Crystal & System & Method & Remark & Quadrupole coupling C_Q of ⁷¹Ga [MHz] \\
\hline
amorphous InGaZnO₄ & Ga atom (bonded to 4 O; 2.76 Å from the defect) at an O vacancy holding one H (charge -1; as H on metal; the missing O was bonded to 1 In, 2 Ga and 1 Zn; nearest metals Zn at 1.8 Å, Ga at 2.2 Å, Ga at 2.4 Å, In at 2.5 Å and Ga at 2.9 Å) & HSE06 on r2SCAN geometries & such values missed their lab check; a learned potential made the glass; it may ionize in a larger cell; metals trap two of the electrons, and in HSE06 such forms are almost never as stable as charge +1; includes a lasting rearrangement of the glass & 14.8 \\